r2SCAN+rVV10 predicts that a Te-for-S substitution (4-fold site) in MgV4S8 in F-43m (substituted fraction x = 1/32) has a net spin magnetic moment per cell of 24 μ_B and a largest atomic spin magnetic moment of 1.584 μ_B. LDA predicts that a neutral Cu interstitial in MnSb4Se7 in C2/m (36 atoms per supercell) (remark: not the ground state; doubtful: the moment doesn't fit the electron count, so bands are partly filled on this k-mesh) has a net spin magnetic moment per cell of 14.49 μ_B and a largest atomic spin magnetic moment of 4.633 μ_B.